First-principles data

monoclinic ZrO2 (P21/c), Ir on Zr's site, charge +1, spin 1, about C1 symmetry, nucleus: Zr with 7 O at 2.02 to 2.37 Å, 3.43 Å from the atom with the most spin
functional: PBEsol on HSE06 geometries
remark: not checked against measurements; the ground state is unsure
⁹¹Zr nuclear quadrupole coupling constant (NQCC): -32.0 MHz